Simulation summary

When GaAs (P63/mmc) (at 8 GPa) is calculated with LDA (VWN)+SOC, the Fermi-level density of states is 0.382 states/eV per atom.
We ran SevenNet-0 (machine-learned potential) on TiLi2 (P63/mmc, no. 194) and found that its elastic stiffness constant C44 is 16.30 GPa, its polycrystalline Poisson's ratio ν (Hill average) is 0.395, its longitudinal sound velocity v_l (polycrystalline) is 6.474 km/s, its S-wave velocity of the polycrystalline material is 2.697 km/s and its Θ_D (elastic) is 360.6 K.
We ran DFT (PBE) on zirconium titanate (ZrTiO4) (P21212, no. 18) (remark: doubtful) and found that its electron effective mass is 3.42 m₀.
We ran DFT (PBEsol) on InGaO3 (R3c, no. 161) (+3% biaxial strain parallel to (0001), zero out-of-plane strain) (remark: doubtful) and found that its directional harmonic mean hole mass ⟨1/m_h*⟩⁻¹ is 1.712 m₀.